{"formula": "Si(100)(2×1) with 0.5 ML OH and 0.5 ML H paired on each dimer, with OH confined to one side of the row", "case": "N atom (in a molecule with no bond to the surface; bonded to C and N; accepting an H bond from O) of intact adsorbed 1,2,4-triazole, at a coverage of 0.85/nm²", "xc": "r2SCAN+rVV10", "remark": "the surface is metastable, as it has a lower form", "r(N-C) [Å]": 1.32, "N-N bond distance [Å]": 1.35, "H···A hydrogen-bond length (accepted from O) [Å]": 1.69, "perpendicular height above the outermost heavy atom of the adsorbate-free substrate [Å]": 1.4}
{"formula": "clean monoclinic HfO2(001) surface", "case": "N atom (in C10H30N5Ta; bonded to 2 C and Ta; one of 3 alike) of reacted Ta(NMe2)5 (split into C8H24N4Ta (on Hf and O) and C2H6N (on Hf)), at a coverage of 0.95/nm²", "xc": "r2SCAN+rVV10", "remark": "the surface is metastable, as it has a lower form; includes a rearrangement of the slab; other products may be lower", "r(N-C) [Å]": 1.45, "r(N-Ta) [Å]": 1.99, "perpendicular height above the outermost heavy atom of the adsorbate-free substrate [Å]": 2.5}